{"compound": "PdP2", "space_group": "C2/c", "system": "(110) surface, ending in P over P and Pd, from the bulk band edges", "method": "HSE06", "E_vac − E_CBM [eV]": 4.62}
{"compound": "scandium copper germanide ScCuGe", "space_group": "P6̄2m", "system": "(101̄0) surface plane, terminated by a half layer of Cu over Ge", "method": "r2SCAN", "E_vac − EF [eV]": 4.40}
{"compound": "barium strontium platinum silicide BaSrPtSi", "space_group": "R3m", "method": "r²SCAN+rVV10", "interlayer distance in the bulk crystal [angstrom]": 8.57, "minimum interatomic separation between neighbouring layers [angstrom]": 4.95}
{"compound": "InV₀.₂₅P₀.₇₅O₄", "space_group": "Cmcm", "system": "randomly substituted solid solution", "method": "r2SCAN", "average volume per atom [Å³ per atom]": 12.5}
{"compound": "ordered SiSe₁.₅S₀.₅", "space_group": "Cm", "system": "fluorine-on-selenium substitution, Wyckoff position 2a (0.12, 0, 0.35)", "method": "HSE06", "(+/0) CTL above the VBM [eV]": 1.12, "(+/0) CTL below the CBM [eV]": 1.78, "(0/-) CTL above the VBM [eV]": 2.03, "(0/-) CTL below the CBM [eV]": 0.86}
{"compound": "kesterite-type Ag₂ZnGeS₄", "system": "nitrogen-on-sulfur substitution", "method": "r²SCAN with HSE06 band edges", "emission linewidth at 300 K for electron capture by the 0 charge state [eV]": 0.25}
{"compound": "Bi₃SbO₇", "space_group": "P1̄", "system": "chlorine-on-oxygen substitution, Wyckoff 2i, x = 0.47, y = 0.38, z = 0.18, growth conditions giving the defect its lowest formation energy", "method": "r²SCAN with HSE06 band edges", "charge-state +1 formation energy (EF at the VB maximum) [eV]": 0.08, "charge-state -1 formation energy (EF at the VB maximum) [eV]": 5.21}
{"compound": "indium titanium oxide In₂Ti₂O₇", "space_group": "C2/m", "system": "(010) surface plane, terminated by In over 2 O", "method": "r2SCAN", "surface energy per unit area [J m-2]": 1.17}
{"compound": "rock-salt CaS", "space_group": "Fm-3m", "system": "Li on Ca's site", "method": "DD-RSH-CAM", "remark": "further charges may be stable", "(+/-) CTL above the VBM [eV]": 0.76, "(+/-) CTL below the CBM [eV]": 3.47}
{"compound": "CaMg(AsO4)F", "space_group": "C2/c", "system": "As vacancy", "method": "HSE06", "(-/3-) CTL above the VBM [eV]": 4.28, "(-/3-) CTL below the CBM [eV]": 2.04, "(3-/4-) CTL above the VBM [eV]": 5.51, "(3-/4-) CTL below the CBM [eV]": 0.81, "(4-/5-) CTL above the VBM [eV]": 5.53, "(4-/5-) CTL below the CBM [eV]": 0.79}
{"compound": "magnesium aluminum selenide MgAl₂Se₄", "space_group": "R3̄m", "system": "magnesium antisite on the aluminum site", "method": "HSE06", "remark": "further charges may be stable", "(0/-) CTL above the VBM [eV]": 0.31, "(0/-) CTL below the CBM [eV]": 1.77}
{"compound": "zinc iridium sulfide ZnIr₂S₄", "space_group": "Fd3̄m", "system": "(100) surface plane, terminated by a half layer of Zn over 2 S, from the bulk band edges", "method": "r2SCAN", "E_vac − E_CBM [eV]": 4.04}